DFT results

A sheet of Mo2SSe2Te was studied in HISS (remark: doubtful), where its ionisation energy equals 5.48 eV.